First-principles data

strontium scandium tin oxide (Sr2ScSnO6) in Fm-3m by r2SCAN -> 3d orbital population per Sc atom (occupied states) 1.3, occupied Sc 3d band center relative to the Fermi level -2.38 eV, 5s orbital population per Sn atom (occupied states) 0.6, occupied Sn 5s band center relative to the Fermi level -5.88 eV, 5p orbital population per Sn atom (occupied states) 0.9, occupied Sn 5p band center relative to the Fermi level -3.48 eV